First-principles data

Q: What does HSE06 on r2SCAN geometries give for an O atom (bonded to 1 Ga and 2 Zn; 2.73 Å from the defect) at an O vacancy (charge +2; the missing O was bonded to 2 Ga and 1 Zn; nearest metals Ga at 2.1 Å, Ga at 2.7 Å, Zn at 2.7 Å, Ga at 3.4 Å and Zn at 3.9 Å) in a-InGaZnO₄ (cooling rate 270 K/ps) (remark: such values missed their lab check; a learned potential made the glass)?
A: The ¹⁷O quadrupolar coupling constant C_Q is 3.49 MHz.

Q: What does LAK on r2SCAN geometries give for an O atom (bonded to 2 Ga and 1 Zn; 3.35 Å from the defect) at interstitial H (charge -1; as H on metal; nearest metals Zn at 1.7 Å, Zn at 1.7 Å, Zn at 2.6 Å, Ga at 2.6 Å and Zn at 3.4 Å) in amorphous Ga-Zn oxide (Ga:Zn = 1:2) (remark: such values missed their lab check; a learned potential made the glass; usually not the lowest form at this charge)?
A: The ¹⁷O quadrupolar coupling constant C_Q is 5.38 MHz.

Task: estimate the HSE06 on r2SCAN geometries result for an O atom (bonded to 3 In; 3.50 Å from the defect) at an O vacancy (charge +2; the missing O was bonded to 2 In and 1 Zn; nearest metals In at 1.9 Å, Zn at 2.0 Å, In at 2.2 Å, In at 3.0 Å and In at 3.2 Å) in In-Zn-O in the amorphous phase (In:Zn at. ratio 5:1) (remark: such values missed their lab check; a learned potential made the glass; the structure isn't a minimum in HSE06).
Answer: ¹⁷O quadrupolar coupling constant C_Q 5.25 MHz

Q: What does LAK on r2SCAN geometries give for an O atom (bonded to 3 In and 1 Zn; to 2 In and 1 Zn without the defect; 2.62 Å from the defect) at an O vacancy holding two H (charge 0; as two H on metals; the missing O was bonded to 1 In and 2 Zn; nearest metals Zn at 2.2 Å, In at 2.2 Å, Zn at 2.4 Å, In at 2.9 Å and Zn at 3.2 Å) in amorphous InGaZnO_x (In/Ga/Zn molar ratio 2/1/3) (remark: such values missed their lab check; a learned potential made the glass)?
A: The ¹⁷O quadrupolar coupling constant C_Q is 3.18 MHz.

Task: estimate the HSE06 on r2SCAN geometries result for an O atom (bonded to 2 In and 2 Ga; 2.44 Å from the defect) at an O vacancy holding two H (charge 0; as two H on metals; the missing O was bonded to 1 In and 3 Zn; nearest metals Zn at 1.9 Å, Zn at 2.1 Å, In at 2.1 Å, Zn at 2.8 Å and Zn at 3.3 Å) in amorphous InGaZnO_x (In/Ga/Zn molar ratio 3/1/1) (remark: such values missed their lab check; a learned potential made the glass).
Answer: ¹⁷O quadrupolar coupling constant C_Q 2.77 MHz

Q: What does HSE06 on r2SCAN geometries give for an O atom (bonded to 4 In; 3.02 Å from the defect) at an O vacancy holding one H (charge +1; as H on metal; the missing O was bonded to 1 In, 1 Ga and 1 Zn; nearest metals Zn at 1.7 Å, In at 2.1 Å, Ga at 2.5 Å, Ga at 3.0 Å and Zn at 3.6 Å) in amorphous In-Ga-Zn oxide (In:Ga:Zn = 2:1:1) (remark: such values missed their lab check; a learned potential made the glass; includes a lasting rearrangement of the glass)?
A: The ¹⁷O quadrupolar coupling constant C_Q is -1.61 MHz.

Task: estimate the HSE06 on r2SCAN geometries result for an O atom (bonded to 3 Zn; 3.91 Å from the defect) at interstitial H (charge -1; as a hydroxyl; nearest metals Zn at 2.4 Å, Zn at 2.4 Å, Zn at 2.4 Å, Ga at 2.9 Å and Zn at 2.9 Å) in Ga-Zn-O in the amorphous phase (Ga:Zn at. ratio 1:5) (remark: such values missed their lab check; a learned potential made the glass; metals trap two of the electrons, and in HSE06 such forms are almost never as stable as charge +1).
Answer: ¹⁷O quadrupolar coupling constant C_Q 6.01 MHz

Q: What does LAK on r2SCAN geometries give for an O atom (bonded to 1 Ga and 3 Zn; 3.36 Å from the defect) at an O vacancy holding one H (charge +1; as H on metal; the missing O was bonded to 3 In; nearest metals In at 2.1 Å, In at 2.2 Å, In at 2.6 Å, Zn at 3.3 Å and Zn at 3.5 Å) in amorphous In-Ga-Zn oxide (In:Ga:Zn = 3:1:2) (remark: such values missed their lab check; a learned potential made the glass)?
A: The ¹⁷O quadrupolar coupling constant C_Q is -3.35 MHz.

Q: What does LAK on r2SCAN geometries give for an O atom (bonded to 3 Ga; to 2 In and 2 Ga without the defect; 1.57 Å from the defect) at an O vacancy (charge +2; the missing O was bonded to 1 In and 2 Ga; nearest metals In at 2.1 Å, Ga at 2.2 Å, Ga at 2.3 Å, Ga at 2.7 Å and Ga at 3.2 Å) in amorphous In-Ga oxide (In:Ga = 1:1) (remark: such values missed their lab check; a learned potential made the glass; includes a lasting rearrangement of the glass; the sign means little, as η is near 1)?
A: The ¹⁷O quadrupolar coupling constant C_Q is -3.86 MHz.

Task: estimate the r2SCAN with semicore states result for an O atom (bonded to 2 In and 1 Ga at 1.89 to 2.16 Å) in In-Ga-O in the amorphous phase (In:Ga at. ratio 2:1) (quenched, defect-free, sample ID 2) (remark: such values missed their lab check; a learned potential made the glass).
Answer: ¹⁷O quadrupolar coupling constant C_Q 4.96 MHz

Task: estimate the r2SCAN with semicore states result for an O atom (bonded to 2 Ga and 1 Zn at 1.83 to 1.96 Å) in amorphous InGaZnO_x (In/Ga/Zn molar ratio 1/3/6) (quenched, defect-free, sample ID 1) (remark: such values missed their lab check; a learned potential made the glass).
Answer: ¹⁷O quadrupolar coupling constant C_Q 6.15 MHz

Q: What does DFT-r2SCAN give for an O atom (bonded to 4 In; 3.72 Å from the defect) at an O vacancy (charge +2; the missing O was bonded to 1 Ga and 2 Zn; nearest metals Zn at 2.4 Å, Zn at 2.5 Å, Ga at 2.7 Å, In at 2.9 Å and Ga at 3.4 Å) in amorphous InGaZnO_x (In/Ga/Zn molar ratio 5/1/3) (remark: such values missed their lab check; a learned potential made the glass)?
A: The ¹⁷O quadrupolar coupling constant C_Q is -1.68 MHz and the asymmetry parameter η of the electric field gradient tensor is 0.86.